| crystal | case | functional | remark | result |
|---|---|---|---|---|
| aqueous oxidation of the Si-H bond of Si(OSiH3)2(SiH3)-H (a cluster model of silicon's native oxide) by HO2⁻ | 3 additional explicit water molecules, 1 M etchant, stepwise oxidation | LC-ωPBE-D3(BJ)/SMD//B3LYP-D4 | this method missed its lab check | largest free energy barrier at 25 °C measured from the reactants or any preceding minimum 73.0 kJ mol⁻¹; log10 of the pseudo-first-order Eyring rate constant per bond in s⁻¹ at 25 °C and 1 mol/L etchant 0.0 |
| an extra Cd atom in organosilicate glass (SiCOH) with CH2 as a quarter of its bridges | Fermi level at mid-gap | r²SCAN | not checked against measurements; the glass is a bond-switching model; no lower charge was tried | most stable charge state 0.00 e |
| amorphous In-Ga-Zn oxide (In:Ga:Zn = 1:2:1) | O atom (bonded to 2 Ga and 1 Zn; 2.91 Å from the defect) at an O vacancy holding one H (charge +1; as H on metal; the missing O was bonded to 1 In, 1 Ga and 1 Zn; nearest metals Ga at 1.8 Å, In at 2.1 Å, Zn at 2.5 Å, Ga at 2.8 Å and Zn at 3.4 Å) | r²SCAN | such values missed their lab check; a learned potential made the glass | ¹⁷O QCC (C_Q) 5.13 MHz; electric-field-gradient (EFG) asymmetry η 0.63 |
| Rh vacancy on Si-terminated B20 RhSi(111) | unreconstructed, termination with the lowest surface energy | RPBE | the same calculation in r2SCAN missed its lab check on pure metals' adatoms; a lower path may exist; this ideal face wouldn't be stable in equilibrium | migration barrier 1.86 eV; activation energy Q for diffusion, formation plus migration, at exact stoichiometry and 300 °C 3.41 eV |
| aqueous ligand substitution [HfCl(OH)3(H2O)2] + H⁺ + Cl⁻ → [HfCl2(OH)2(H2O)2] + H2O | - | r2SCAN-D4/SMD//B3LYP-D4 with no outer waters and a literature proton hydration energy | not checked against measurements, and ωB97M-V/SMD's mean absolute error on binding constants is 8.1 log units | log K value for the reaction at 25 °C 8.1 |
| the gas-phase reaction AsH2(SMe) → AsH + MeSH | - | r2SCAN-D4//PBE0-D3(BJ) | not checked against measurements | reaction enthalpy ΔHr at T = 298 K 173.3 kJ mol⁻¹ |
| ZnO | Se_O, charge +1, spin 1/2, about C1 symmetry, nucleus: Zn with 3 O at 1.93 to 1.95 Å and 1 Se at 2.39 Å, 2.39 Å from the atom with the most spin | DD-PBE0 on HSE06 geometries | - | ⁶⁷Zn electric quadrupole coupling e²qQ/h 30.0 MHz; net spin within the atom's Voronoi cell 0.024 electrons |
| amorphous WO3 with 4.1 OH/nm² (model of the native oxide on W) | reaction HfCp2Me2 → Hf(C5H5)2Me* + Me* (HfCp2Me2 = bis(cyclopentadienyl)dimethylhafnium), 1.46 nm² supercell | rev-vdW-DF2//r2SCAN+rVV10 | r2SCAN+rVV10 missed its lab check on barriers; one patch of a glass that a learned potential made | transition-state energy relative to the adsorbed state 0.62 eV; ETS relative to the separated reactants -0.21 eV |